Computed values

GGA-PBEsol gives S at the Σ5 (001) twist grain boundary in fcc Rh (one solute atom per 0.72 nm²) (remark: the same calculation in r2SCAN missed its lab check) a minimum segregation energy over all sites, relative to a substitutional site in bulk Rh (negative if bound) of -1.34 eV.